PBE+D3(BJ) run on zinc selenide in P4/nmm finished: total energy per atom referenced to the zinc-blende (B3) structure = 166.5 meV/atom
LDA run on NiAs-type magnesium selenide in P6₃/mmc (remark: doubtful: it includes the strain energy of another functional's geometry) finished: total energy per atom referenced to the zinc-blende (B3) structure = -47.90 meV/atom
LDA run on NaCl-type boron arsenide (remark: doubtful: it includes the strain energy of another functional's geometry) finished: total energy per atom referenced to the zinc-blende (B3) structure = 870.6 meV/atom
GFN1-xTB (tight binding) run on rock-salt GaP in Fm-3m finished: total energy per atom referenced to the zinc-blende (B3) structure = 353.5 meV/atom
PW91 run on wurtzite BP in P63mc (remark: doubtful: it includes the strain energy of another functional's geometry) finished: total energy per atom referenced to the zinc-blende (B3) structure = 11.62 meV/atom
LDA run on wurtzite cadmium sulfide in P6₃mc finished: total energy per atom referenced to the zinc-blende (B3) structure = -0.97 meV/atom
Stillinger-Weber (force field) run on zinc telluride in P6₄22 (remark: doubtful: it relaxed to a cell whose proportions differ from the given one's by over 8%) finished: total energy per atom referenced to the zinc-blende (B3) structure = 359.9 meV/atom
PBEsol run on zinc sulfide in P6₃/mmc finished: total energy per atom referenced to the zinc-blende (B3) structure = 294.5 meV/atom
GFN1-xTB (tight binding) run on moissanite-6H (silicon carbide), initial structure: P63mc, variant 2 finished: total energy per atom referenced to the zinc-blende (B3) structure = 14.24 meV/atom
PBE+D3(BJ) run on ZnO in P63/mmc finished: total energy per atom referenced to the zinc-blende (B3) structure = 266.9 meV/atom
PET-OMAD-S (machine-learned potential) run on AlSb in Cmcm finished: total energy per atom referenced to the zinc-blende (B3) structure = 160.9 meV/atom
GFN1-xTB (tight binding) run on wurtzite copper(I) iodide finished: total energy per atom referenced to the zinc-blende (B3) structure = 5.91 meV/atom